Calculated properties

* fluorinated wurtzite ZnO(10-10), with 11.9 F per nm², surface Zn atom (bonded to O and 2 F, and to O of the adsorbate; 0.9 Å below the adsorbate-free surface's top heavy atom; one of 2 alike) beside reacted acetylacetone (enol) (split into C5H7O2 (on Zn) and H (on O)), coverage 0.75 per nm²: PBEsol ΔSCF on r2SCAN+rVV10 geometries (remark: its lab check passed, but had no case like this; the surface is metastable, as it has a lower form; its calibration, in a metal, may not carry over; other products may be lower) core-level Zn 2p3/2 binding energy (from the vacuum level of the adsorbate-free surface, calibrated to one measured line) 1027.65 eV
* Cl-terminated Si0.5Ge0.5(100)-(2×1) (one Cl per dimer atom), Zn atom (in C2H5Zn; bonded to C, and to 2 Cl of the surface) of reacted ZnEt2 (split into C2H5ClZn (with Cl from the slab, on Cl) and C2H5 (on Ge)), surface coverage 0.82 nm⁻²: HSE06 ΔSCF on r2SCAN+rVV10 geometries (remark: its lab check passed, but had no case like this; one random arrangement of the alloy; its calibration, in a metal, may not carry over; other products may be lower) core-level Zn 2p3/2 binding energy (from the vacuum level of the adsorbate-free surface, calibrated to one measured line) 1028.03 eV
* (0001) face of GaN with three quarters of its outermost gallium atoms bound to OH and the remainder to H2O, Zn atom (in C2H5Zn; bonded to C, and to 3 O of the surface) of the adsorbed product of the step O-H* + ZnEt2 → O-ZnEt* + C2H6, surface coverage 0.95 nm⁻²: PBEsol ΔSCF on r2SCAN+rVV10 geometries (remark: its lab check passed, but had no case like this; the slab has an unscreened polarization field; the surface is metastable, as it has a lower form; the slab's own field lowers the top's lines by roughly 0.2 eV against the substrate's; its calibration, in a metal, may not carry over; the product may have lower forms) core-level Zn 2p3/2 binding energy (from the vacuum level of the adsorbate-free surface, calibrated to one measured line) 1025.87 eV